1. ZrSSe in P3̄m1, nanosheet, N = 2 layers: GGA-PBE ionization potential (IP) 6.39 eV
2. alpha-gallium oxide (0001) in R3̄c, slab thickness = 6.7 Å: GGA-PBEsol ionization potential (IP) 7.23 eV
3. Al2BAs3 in P3m1, (11-20) surface, 7.6 Å film: GGA-PBE ionization potential (IP) 5.17 eV
4. hafnium disulfide, nanosheet: GGA-PBE ionization potential (IP) 6.40 eV
5. CuPt-ordered GaAlAs₂ (112̄0) in R3m, slab thickness = 4.0 Å: GGA-PBE ionization potential (IP) 5.40 eV
6. GaInPAs (112̄0) in R3m, slab thickness = 4.1 Å: HSE06@PBE ionization potential (IP) 5.74 eV
7. In₂SeS in P3̄m1, nanosheet, N = 2 layers: LDA ionization potential (IP) 6.06 eV
8. Al₂NP (112̄0) in P3m1, slab thickness = 8.6 Å: GGA-PBEsol ionization potential (IP) 5.05 eV
9. ZrHf₂Se₆ in C2/m, nanosheet, 1L: HSE06@PBE ionization potential (IP) 5.91 eV
10. ScHO₂ in Cmc2₁, nanosheet, N = 2 layers: optB88-vdW ionization potential (IP) 5.57 eV
11. InScN₂ (112̄0) in R3̄m, slab thickness = 6.5 Å: GGA-PBE ionization potential (IP) 4.11 eV
12. monoclinic hafnium oxide (001), slab thickness = 7.9 Å: PW91 ionization potential (IP) 7.07 eV